compound; system; method; local moment μ_N (within atomic spheres, t = 5.26 fs) [μ_B]; local moment μ_N (within atomic spheres, t = 11.23 fs) [μ_B]; local moment μ_N (within atomic spheres, t = 17.38 fs) [μ_B]; local moment μ_N (within atomic spheres, t = 27.39 fs) [μ_B]; local moment μ_N (within atomic spheres, t = 43.31 fs) [μ_B]; local moment μ_N (within atomic spheres, t = 62.54 fs) [μ_B]
initially clean Mo(100) with 10.1 N atoms added per nm²; recoil ejection of N from the surface, kick along the outward normal to the N atom, which has 5 N-Mo bonds to the surface and is outermost, 0.79 nm² cell at 0 K, one trajectory after a recoil of 7.976 eV; r2SCAN molecular dynamics; 0.00; 0.01; 0.67; 1.38; 1.65; 1.77